Calculated properties

compound	case	method	remark	intensity-weighted ⟨ν̃_harm⟩ [cm^-1]
(101) surface of α-cristobalite SiO2 with 4.9 Q³ silanols/nm²	band of the Hf-Cl stretch of Cl bonded to Hf (2 modes per cell) at the reacting site after the step O-HfCl3* + tBuOH → O-HfCl2(OtBu)* + HCl (earlier: HfCl4 binds at O-H and loses Cl as HCl), 1.6 nm² cell	rev-vdW-DF2	such values missed their lab check in r2SCAN+rVV10; the product may have lower forms; less sure, as it couples to atoms that were held	351